DD-RSH-CAM predicts that a Gd(Si) center in beta-Si3N4 in P63/m, hexagonal (remark: this charge state isn't settled) has a shortest Gd–N separation, defect charge +2 of 2.25 Å, a Gd dopant offset from the lattice site at q = +2 of 2.28 Å, a shortest Gd–N separation, defect charge +1 of 2.23 Å, a Gd dopant offset from the lattice site at q = +1 of 2.16 Å, a shortest Gd–N separation, defect charge 0 of 2.22 Å and a Gd dopant offset from the lattice site at q = 0 of 2.16 Å.